Simulation summary

InGa2Al3SbP5 in R3 / DFT-PBEsol / hole mass (harmonic mean over directions): 0.367 m_e / energy of mixing from InGa2Al3Sb6 and InGa2Al3P6 in the R3 structure: 31.82 meV/atom
monoclinic Rb3Tl3Cl2Br4 in Cm / DFT-PBEsol (remark: doubtful) / hole mass (harmonic mean over directions): 1.616 m_e
tetragonal ZrGeO4 in I41/amd / DFT (LDA) / hole mass (harmonic mean over directions): 2.232 m_e / highest zone-centre vibration of the computed cell: 901.0 cm⁻¹
tetragonal Cd2SnS4 in I-4 / DFT-HSE06 / hole mass (harmonic mean over directions): 0.541 m_e
rhombohedral ScInS2 in R-3m / DFT-r2SCAN / hole mass (harmonic mean over directions): 0.292 m_e
NaCu3ZrTe2S2 in Cmm2 / LMBJ / hole mass (harmonic mean over directions): 0.699 m_e
orthorhombic ordered Na0.125Li0.875O in Imm2 / DFT (LDA) / hole mass (harmonic mean over directions): 3.124 m_e
triclinic Zn2SiGeP3Sb in P1 / AM05 / hole mass (harmonic mean over directions): 0.189 m_e